Computed values

At the HSE06 (partly with r2SCAN force constants) + T-matrix and Boltzmann transport level, F at a substitutional site (F_C) in diamond (carbon) (charge +2, 1 unpaired electron, no free-carrier scattering, 1e20 defects/cm³) (remark: the same calculation in r2SCAN missed its lab check on dopants that give free carriers; leaves out scattering by the defect's spin or reorientation; from a small supercell, whose images affect the defect strongly) shows a lattice thermal conductivity at 200 K of 1220 W/(m K), a lattice thermal conductivity at 400 K of 522 W/(m K) and a lattice thermal conductivity at 600 K of 442 W/(m K).